{"formula": "AgHS", "sg": "Aem2, No. 39", "case": "ultrathin sheet, 2 ML", "xc": "r²SCAN+rVV10", "ionization energy [eV]": 5.5}